Computed values

compound; space group; case; theory; remark; result
amorphous oxide of Ga and Zn in the atomic ratio 1:5; -; "O atom (bonded to 2 Ga and 2 Zn; 2.59 Å from the defect) at an O vacancy holding one H (charge -1; as H on metal; the missing O was bonded to 1 Ga and 3 Zn; nearest metals Ga at 1.6 Å, Zn at 1.8 Å, Zn at 2.1 Å, Zn at 2.7 Å and Ga at 3.2 Å)"; r2SCAN; "such values missed their lab check; a learned potential made the glass; metals trap two of the electrons, and in HSE06 such forms are almost never as stable as charge +1; the sign means little, as η is near 1"; "¹⁷O QCC (C_Q) 2.39 MHz; asymmetry parameter η of the electric field gradient tensor 0.91"
baddeleyite-type HfO2; -; Li_{i}–N_{O}, charge +1, spin 1/2, on the O site with 3 Hf at a mean 2.08 Å, about C1 symmetry, nucleus: Hf with 6 O at 2.07 to 2.23 Å, 1 N at 2.15 Å and 1 Li at 2.46 Å, 2.15 Å from the atom with the most spin; r²SCAN on HSE06 geometries; "this charge is never the stable one; the isotropic part lacks core polarization"; "isotropic component of the ¹⁷⁷Hf hyperfine tensor -19.6 MHz; dipolar ¹⁷⁷Hf hyperfine coupling constant T (A∥ = a_iso + 2T) -0.90 MHz"
reaction Ir(hfac)(CO)2* + O* → Ir(CO)2* + CF3C(O)2CHC(CF3)O* on Ir(211) precovered with 5.5 O per nm²; -; 1.82 nm² cell, hfac: hexafluoroacetylacetonate; RPBE//rev-vdW-DF2; "the layer rearranges into a higher form than its reference, and a lower one may exist; the barrier may be too high, as the path starts above the reactants' lowest state; the search may have missed a lower arrangement of the layer; the barrier may be too low, as DFT didn't follow the whole path; DFT didn't follow the whole path"; E_act vs. separately adsorbed reactants 1.25 eV
amorphous mixed oxide of indium, gallium and zinc in the atomic proportions 2:1:2; -; "O atom (neighbours Ga at 1.90 Å (which has 4 O), Zn at 2.02 Å (4 O), In at 2.13 Å (5 O), In at 2.32 Å (5 O); 1.67 Å from the defect) at an O vacancy (charge +2; the missing O was bonded to 2 In, 1 Ga and 1 Zn; nearest metals Ga at 1.6 Å, Zn at 2.1 Å, In at 2.6 Å, In at 2.8 Å and Zn at 3.4 Å)"; r²SCAN with a full core hole; "such values missed their lab check; a learned potential made the glass"; "oxygen K-edge absorption threshold shift ΔE relative to the same atom in the absence of the defect 0.14 eV; E_centroid(with defect) − E_centroid(without defect) for the same atom's O K-edge absorption -0.07 eV"
CrF3 bulk phase; R-3c; etch reaction CrF3(s) + H(Me2amd)(g) → CrF2(Me2amd)(g) + HF(g) (Me2amd = N,N'-dimethylacetamidinate); HSE06-D3(BJ)//r²SCAN+rVV10; only r2SCAN+rVV10 has a lab check's verdict; ΔE_rxn per atom removed (overall reaction) 3.04 eV
Pt solute at the Σ13 (510)/[001] symmetrical tilt grain boundary of bcc Mo; -; one solute atom per 0.76 nm²; RPBE; the same calculation in r2SCAN missed its lab check; minimum segregation energy over all sites, relative to a substitutional site in bulk Mo (negative if bound) -1.00 eV
Si(100)-(2×1) with one OH and one H on each dimer, all OH on the same side of the dimer row; -; etch step (*Si)2(*SiH)Si(OH) + HBr(g) → (*Si)2(*SiH)SiBr + H2O(g) (HBr replacing OH), 1.18 nm² cell; transition-state theory on ωB97M-V//r²SCAN+rVV10; "r2SCAN+rVV10 missed its lab check on barriers; a higher saddle may lie on the way; the saddle covers only a later part of the step; the surface is metastable, as it has a lower form"; "log10 of the reaction rate per free site (s⁻¹) from the gas at 1 Torr and 25 °C -1.0; log10 of the reaction rate per free site (s⁻¹) from the gas at 1 Torr and 250 °C 0.1; log10 of the reaction rate per free site (s⁻¹) from the gas at 1 Torr and 600 °C 0.8; log10(k/s⁻¹) from the adsorbed state at 25 °C 3.4; log10(k/s⁻¹) from the adsorbed state at 250 °C 7.4; log10(k/s⁻¹) from the adsorbed state at 600 °C 9.5"
zincite (ZnO); -; Os_{Zn}, charge +1, spin 3/2, about Cs symmetry, nucleus: Zn with 4 O at 1.95 to 1.97 Å, 3.53 Å from the atom with the most spin, mean of 2 alike; HSE06; the ground state is unsure; "⁶⁷Zn quadrupolar coupling constant C_Q -3.45 MHz; η_Q 0.84; Voronoi spin population of the atom 0.007 electrons; N_s↑ − N_s↓ in the atom's PAW sphere 0.002 electrons; p-orbital spin population in the atom's PAW sphere 0.002 electrons; atomic d spin population ρ_d (PAW sphere) 0.002 electrons"